First-principles data

MACE-MPA-0 (machine-learned potential) run on orthorhombic WVO4(100) in Cmmm, no. 65, 13.3-Å-thick slab finished: surface formation energy = 1.23 J m⁻²
PBE run on hexagonal LaTiAl4(11-20) in P6/mmm, no. 191, 8.9-Å-thick slab (remark: doubtful: it includes the strain energy of another functional's geometry) finished: surface formation energy = 1.08 J m⁻²
PBEsol run on tetragonal MgTaNbO6(100) in P-421m, no. 113, 9.5-Å-thick slab finished: surface formation energy = 1.08 J m⁻²
rigid-ion Morse (force field) run on orthorhombic ZrTiO4(010) in P21212, no. 18, 7.7-Å-thick slab finished: surface formation energy = 1.93 J m⁻²
PBE run on hexagonal TaP(11-20) in P-6m2, no. 187, 16.4-Å-thick slab (remark: doubtful: it includes the strain energy of another functional's geometry) finished: surface formation energy = 2.60 J m⁻²
SevenNet-0 (machine-learned potential) run on rhombohedral CoNiSi4(11-20) in R-3m, no. 166, 5.7-Å-thick slab finished: surface formation energy = 0.99 J m⁻²
MACE-MPA-0 (machine-learned potential) run on tetragonal YScN2(110) in P4/mmm, no. 123, 11.8-Å-thick slab finished: surface formation energy = 1.04 J m⁻²
PET-OMAD-S (machine-learned potential) run on HfZrCN in R3m, (11-20) surface, 4.9 Å film finished: surface formation energy = 3.46 J m⁻²
PBEsol run on orthorhombic InGaP2(100) in Pmn21, no. 31, 8.0-Å-thick slab finished: surface formation energy = 0.74 J m⁻²
PBEsol run on Pd in Fm-3m, (110) surface, 8.2 Å film finished: surface formation energy = 2.00 J m⁻² [experiment: Pd (fcc, Fm-3m): mean surface energy 2.1 J/m²]
PBE+D4 run on BaAl2Te4 in I422, (100) surface, 4.2 Å film (remark: doubtful: it includes the strain energy of another functional's geometry) finished: surface formation energy = 0.33 J m⁻²
PBEsol run on orthorhombic TaNbAsP(010) in Imm2, no. 44, 10.2-Å-thick slab finished: surface formation energy = 2.79 J m⁻²
r²SCAN+SOC run on Cu2Sb in P4/nmm, (001) surface, 12.3 Å film (remark: doubtful: it includes the strain energy of another functional's geometry) finished: surface formation energy = 0.55 J m⁻²
PW91 run on trigonal Pb3Ge2Si(11-20) in P3m1, no. 156, 4.5-Å-thick slab finished: surface formation energy = 0.45 J m⁻²
LAK run on argutite (GeO2), (100)-oriented surface, 8.9-Å-thick slab (remark: doubtful: it includes the strain energy of another functional's geometry) finished: surface formation energy = 1.19 J m⁻²
LDA run on reidite (ZrSiO4) in I41/a, no. 88, (001)-oriented surface, 8.0-Å-thick slab (remark: doubtful: it includes the strain energy of another functional's geometry) finished: surface formation energy = 1.40 J m⁻²